We ran r²SCAN on r²SCAN+rVV10 geometries on a free-standing (001) film of 6 cation layers cut from tetragonal (P42/nmc) Hf0.5Zr0.5O2 (indexed on a 3.6 × 3.6 × 5.2 Å cell, Hf and Zr in alternate planes, with 1 HF taken up on each face per 26 Å² cell) (remark: not checked against measurements; the film left that phase as it relaxed, and what it became depends on the search; sensitive to the arrangement of H) and found that its magnitude of the vacuum-level step across the film is 0.14 eV.

We ran PBEsol on r²SCAN+rVV10 geometries on an unsupported 8-cation-layer HfO2 (201) slab cleaved from the antipolar Pbca phase (planes indexed using lattice constants 10.0, 5.2, 5.0 Å, after adsorption of 6 H2O on each face of the 74 Å² cell) (remark: not checked against measurements; some molecules are loosely bound and turn easily; sensitive to the arrangement of H) and found that its magnitude of the vacuum-level step across the film is 0.00 eV.